TiCp2Cl2 adsorbed on α-cristobalite SiO2(101) with 4.9 single silanols per nm², associative (non-dissociative) adsorption at 0.61 nm⁻² / r2SCAN+rVV10 / smallest H-acceptor separation among surface-donated O-H···Cl hydrogen bonds: 2.18 Å / largest Ti-Cl bond length change upon adsorption: 0.039 Å / largest Ti-C bond length change upon adsorption: -0.025 Å